{"compound": "CuAu3Al2", "space_group": "Pmn2_1, orthorhombic", "method": "r2SCAN meta-GGA", "formation energy from the elements [eV atom⁻¹]": -0.30}
{"compound": "Rb5Gd2Sc3O10", "space_group": "C2/m, monoclinic", "method": "r2SCAN+rVV10", "formation energy from the elements [eV atom⁻¹]": -2.95}
{"compound": "Sc2HfO5", "space_group": "P-1, triclinic", "method": "r2SCAN meta-GGA", "formation energy from the elements [eV atom⁻¹]": -3.81}
{"compound": "W7Zn", "space_group": "C2/m, monoclinic", "method": "r2SCAN meta-GGA", "formation energy from the elements [eV atom⁻¹]": 0.03}
{"compound": "Li17MnN6", "space_group": "Immm", "method": "r2SCAN meta-GGA", "formation energy from the elements [eV atom⁻¹]": -0.45}
{"compound": "RbKNb2O6", "space_group": "P4mm", "method": "r2SCAN meta-GGA", "formation energy from the elements [eV atom⁻¹]": -2.73}
{"compound": "K2Pb2O3", "space_group": "I2_13, cubic", "method": "HSE06 hybrid DFT", "formation energy from the elements [eV atom⁻¹]": -1.23}
{"compound": "WC-type NbN", "space_group": "P-6m2, hexagonal", "experimental value": "NbN (phase not stated): formation enthalpy = -246.7 kJ/mol (298 K)", "method": "DFT (PBEsol)", "formation energy from the elements [eV atom⁻¹]": -1.33}
{"compound": "NbMn6RuAs2", "space_group": "P4mm, tetragonal", "method": "r2SCAN meta-GGA", "formation energy from the elements [eV atom⁻¹]": -0.29}
{"compound": "TiAuIn", "space_group": "F-43m, cubic", "method": "r2SCAN meta-GGA", "formation energy from the elements [eV atom⁻¹]": -0.38}
{"compound": "Al2(AsO4)(PO4)", "space_group": "P3_221, trigonal", "method": "r2SCAN meta-GGA", "formation energy from the elements [eV atom⁻¹]": -2.52}
{"compound": "Al18AsN17", "space_group": "Pmc2_1, orthorhombic", "method": "r2SCAN meta-GGA", "formation energy from the elements [eV atom⁻¹]": -1.50}